Simulation summary

| Compound | Symmetry | Case | Functional | Ionization energy [eV] |
|---|---|---|---|---|
| GaNO$_2$Zn$_2$ | Cmc2$_1$ | (100) surface plane | r2SCAN meta-GGA | 5.7 |